Computed values

DFT (r2SCAN) gives the Mo-Fe compound MoFe3 (P6_3/mmc) (remark: doubtful: it relaxed to a cell whose proportions differ from the given one's by over 8%) a magnetic moment per atom of 1.37 μB/atom.

PET-OMat-S (machine-learned potential) predicts that titanium silicide (Ti2Si3) (P-4c2) has a bulk modulus of 110 GPa.

HSE03 predicts that InGaB2N4 (P3m1) has a calculated electronic band gap of 1.70 eV.

PBEsol+DMFT predicts that LaNi7O12 (Im-3) has a largest screened d-shell local moment in the paramagnetic phase of 1.115 μB and a maximum short-time (τ = 0) d-shell moment of 1.434 μB.